ThOsH$_6$ (space group R$\bar{3}$m, rhombohedral), +1% biaxial strain in the (10-10) plane by MS-B86bl -> volume 8.6 Å³ per atom
NbCu (space group P2/m) by r²SCAN -> density of states within about 0.4 eV of the Fermi level 0.803 states/eV per atom, highest zone-centre vibration of the computed cell 278.9 cm⁻¹
Mg2C (space group Fm-3m) by r²SCAN (remark: without LO-TO splitting) -> top optical phonon 415 cm⁻¹
IrLiSe2 (space group R-3m, no. 166) by r²SCAN (remark: without LO-TO splitting) -> top optical phonon 209 cm⁻¹